Within r²SCAN, rhombohedral YKS2 in R-3m, no. 166 (+1.5% [11-20] uniaxial strain, lateral dimensions fixed) is found to have a hole effective mass (harmonic mean over directions) of 0.631 m0, an E(ε) − E(0) of 1.650 meV per atom and an applied uniaxial stress (σ > 0 for tension) of 1.432 GPa. trigonal ordered Ga0.625Al0.375Se in P3m1, no. 156 (-2% (0001) biaxial strain) was studied in r2SCAN+D3(BJ), where its volume equals 23.9 Å³ per atom. tetragonal TlPt5Si in P4/mmm, no. 123 (+2.25% (001) biaxial strain) was studied in GGA-PBE, where its electronic DOS in a window of about ±0.2 eV centered on the Fermi energy equals 0.558 states/eV per atom. monoclinic Sc2Sb2SeTe5 in Pm, no. 6 was studied in PBE+D3(BJ), where its formation energy from the elements equals -0.73 eV/atom. cubic FeMgZnH6 in F-43m, no. 216 was studied in GGA-PBEsol (remark: doubtful), where its lowest optical phonon frequency at Γ (imaginary shown as negative) equals -67.64 cm⁻¹. Within LDA, tetragonal Ti3SrBa2O9 in P4mm, no. 99 is found to have a volume of 12.0 Å³ per atom. Within SCAN, monoclinic Zr2CN in C2/c, no. 15 (remark: doubtful: it includes the strain energy of another functional's geometry) is found to have a total-energy difference E − E(ordered Pmmn) of -1.189 meV per atom. Within PET-MAD-S 1.6 (machine-learned potential), Tl2Pb2CuO6 in I4/mmm is found to have a volume of 14.8 Å³ per atom.